Calculations on a free-standing (001) film of 2 cation layers cut from tetragonal (P42/nmc) ZrO2 (indexed on a 3.6 × 3.6 × 5.2 Å cell, with 2 H2O taken up on each face per 26 Å² cell) with r2SCAN+rVV10 (remark: not checked against measurements; it may have no barrier to the lower form; sensitive to the arrangement of H; only metastable) yield a mean cation–O bond length for 4-coordinate O on the higher-vacuum-level side of 2.22 Å, an average partial charge (Bader) of O with cation coordination number 4 at the higher-vacuum-level termination of -1.33 e, an average cation–OH bond length for OH coordinated to 2 cations on the higher-vacuum-level face of 2.22 Å and a mean q_Bader of OH bound to 2 cations (face with higher E_vac) of -0.69 e.
Calculations on the F_O–In_Hf center in monoclinic hafnium dioxide (space group #14) (charge -2, on the O site with 3 Hf at 2.04 to 2.14 Å, atom: F with 3 Hf at 2.09 to 2.51 Å and 5 O at 2.25 to 2.54 Å, part of the defect) with r2SCAN ΔSCF (remark: such values missed their lab check, which had only other elements) yield a F 1s binding energy minus that of fluorine substituting for oxygen in charge state +1 of -2.36 eV, an initial-state F 1s binding-energy shift with respect to the F_O defect with charge +1 of -2.03 eV and a final-state contribution to the F 1s core-level shift relative to F on the O site in charge state +1 of -0.33 eV.
Calculations on the Pt_Si defect in iridium monosilicide (space group #62) (rich limits set by the pure elements or spontaneous vacancies, ignoring other compounds) with PBEsol on r2SCAN geometries (remark: not checked against measurements) yield a defect formation energy of dissolved Pt, Ir-rich chemical potentials, bulk Pt reference of 1.55 eV and a defect formation energy of dissolved Pt, Si-rich chemical potentials, bulk Pt reference of 3.00 eV.
Calculations on the band of the bend of OH bonded to two Al (the higher in wavenumber of 2 such; one mode per cell) at the reacting site after the step O-H* + Ru(EtCp)2 → O-Ru(EtCp)* + EtCpH on hydroxylated α-Al2O3(0001) slab bearing 15.3 bridging OH per square nanometer of surface (1.4 nm² cell) with rev-vdW-DF2 (remark: such values missed their lab check in r2SCAN+rVV10; the product may have lower forms; less sure, as it couples to atoms that were held) yield a wave number (harmonic) of 782 cm-1.
Calculations on an ordered monolayer of the phosphonic acid C7H9O3P (R-PO(OH)2 → RPO3H* + ½ H2, R = benzyl) on bare Mo(110) surface (4.09 molecules per nm², 2 per cell) with r2SCAN+rVV10 on rev-vdW-DF2 geometries (remark: not checked against measurements) yield a ΔE_rxn per molecule (vs uncoated surface + gas, negative if favourable) of -3.42 eV and a φ (uncoated substrate) of 4.77 eV.
Calculations on a free-standing [10-10] nanowire (d = 0.75 nm) of intermetallic Pt2Al3 (space group #164) (20 atoms per repeat, as Al12Pt8) with r²SCAN (remark: this method missed its lab check on elements' work functions; partly reconstructed from the ideal cut; a lower structure may have been missed; counted from a Fermi level inside its gap) yield a Φ of 4.39 eV.
Calculations on an N atom (in ClH3NSi; bonded to 2 H and Si; accepting an H bond from O, donating an H bond to O) of the adsorbed product of the step O-SiHCl2* + NH3 → O-SiHCl(NH2)* + HCl (earlier: SiHCl3 binds at O-H and loses Cl as HCl) on silanol-terminated SiO2 (α-cristobalite, (101) face) with 4.9 single ≡Si–OH sites per nm² (coverage 0.61 per nm²) with PBEsol ΔSCF on r2SCAN+rVV10 geometries (remark: not checked against measurements; the product may have lower forms) yield a nitrogen 1s core-electron binding energy shift (ΔCEBE) from N bonded to 3 H in gaseous NH3 of -0.53 eV.
With HSE06 on r2SCAN+rVV10 geometries, we obtain for titanium-doped wurtzite Zn0.67Mg0.33O (4.17% of the cation sites) with 4.17% compensating cation vacancies (stress-free, one quasi-random Zn28Mg16Ti2O48 cell, uniform polarization reversal through the layered hexagonal structure) (remark: not checked against measurements) a barrier height for polarization switching of 18.9 meV per formula unit.
Calculations on the etch step *NH2 + *NH → *N + NH3(g) (NH3 forming from NH2 and a neighbouring NH; once the site has reacted with 3 HBr) on clean (100) surface of TiN (1.16 nm² cell) with r2SCAN+rVV10 (remark: not checked against measurements; its electronic state is in doubt; the reference surface relaxed to a lower form) yield a desorption energy of the product molecule of 1.23 eV.
With r²SCAN, we obtain for Si (Fd-3m) with In on 0.781% of the Si sites (3.9×10²⁰ cm⁻³) (periodic array of neutral dopants, at the undoped r2SCAN lattice, no spin-orbit coupling) (remark: not checked against measurements) a ΔEV on doping (host-core aligned) of 0.143 eV, a Bloch spectral weight of the VB edge of 79 %, an In contribution to the valence band maximum of 7.9 %, a shift of the conduction band minimum on doping, referenced to the host atomic cores of 0.025 eV, a fraction of spectral weight preserved at the conduction band edge of 99 % and an In share of the CB edge of 0.7 %.
Calculations on a recoiling O atom in InGaZnO4 (layered, Ga/Zn-ordered structure, axes b < a < c, bonded to 1 Ga and 3 In, 182-atom cell at 0 K, kicked along [-0.93 1 -0.13], 51° from pointing at a bonded neighbour, on a line that passes 0.7 Å from the O atom 3.3 Å ahead, one trajectory after a recoil of 20.6 eV) with PBEsol on r2SCAN geometries (remark: not checked against measurements) yield a stored energy of the relaxed damage of 5.44 eV.
Calculations on an O atom (bonded to 3 In and 1 Ga; 3.00 Å from the defect) at an O vacancy with one H 3.6 Å away (charge -1; as H on metal; the missing O was bonded to 3 In and 1 Ga; the metals nearest to the vacant site are Ga at 1.3 Å, In at 1.7 Å, In at 2.6 Å, In at 2.6 Å and In at 3.7 Å) in amorphous In-Ga-O with In:Ga = 3:1 with r²SCAN (remark: such values missed their lab check; a learned potential made the glass; metals trap two of the electrons, and in HSE06 such forms are almost never as stable as charge +1) yield an oxygen-17 quadrupolar coupling C_Q of 2.91 MHz and an asymmetry ηQ of the quadrupole coupling tensor of 0.10.